DFT results

Sr3CaSi8 (space group C222) / DFT-PBEsol / mixing energy relative to SrSi2 and CaSi2 in the I41/amd structure: 3.851 meV per atom